First-principles data

[PET-OMat-S (machine-learned potential)] AgCo₂Ni₅ [P2], (001) in-plane biaxial strain of +0.75%: volume = 12 Å³ per atom
[HSE06] Cd₃Hg₂Te₆Zn [P3m1], (0001) in-plane biaxial strain of +1.6%: volume = 35 Å³ per atom